DFT results

VTaNb2N4 in P3m1, P3m1 order with 14% unlike pairs | PET-OMat-S (machine-learned potential) | total energy with respect to the P3m1 configuration with 9% unlike-atom pairs 0.822 meV/atom